Sn5O6 (space group P21/c, #14) by PBE+D3(BJ) → calculated bandgap energy 1.55 eV
Na2TaNbO6 (space group R3, #146) by DFT (LDA) (remark: doubtful) → harmonic mean of the directional hole effective masses 3.285 m_0
CuAg7O4 (space group R-3m) by DFT-r2SCAN (remark: doubtful: the gap is so narrow that the bands may be inverted) → electron effective mass 1.19 m_0
Mg2LaTaO6 (space group R-3, #148), ε_biax = +2% in the (0001) plane by revPBE → calculated min. direct gap 4.140 eV